Calculated properties

compound, symmetry, theory, remark, energy relative to the Pmm2 phase [meV per atom]
CoFe, R-3m, MACE-MPA-0 (machine-learned potential), -, 61.54
rhombohedral TiNbN2, "R-3m, No. 166", MACE-MPA-0 (machine-learned potential), -, -129.6
orthorhombic Ta2O5, "Pmmn, No. 59", LDA, -, -16.06
monoclinic Pb2SnTiS6, "Pm, No. 6", PET-MAD-S 1.6 (machine-learned potential), doubtful: it includes the strain energy of another functional's geometry, -7.42
Pb2ZrTiO6, R3m, MACE-MPA-0 (machine-learned potential), -, 5.31
rhombohedral Pb2HfTiO6, "R3m, No. 160", PBE+U, doubtful: it includes the strain energy of another functional's geometry, -1.38
tetragonal Ba2SnTiO6, "P4mm, No. 99", revPBE, doubtful: it includes the strain energy of another functional's geometry, -9.45
Sr2ZrSnO6, Fm-3m, MACE-MPA-0+D3(BJ) (machine-learned potential), -, -24.80
tetragonal BaSrZr2O6, "P4/mmm, No. 123", GGA-PBEsol, -, 1.06